| formula | symmetry | theory | max. atomic moment [Bohr magnetons] | saturation magnetic polarisation J_s [T] |
|---|---|---|---|---|
| CoReF6 | R-3, No. 148 | r²SCAN | 2.58 | 0.00 |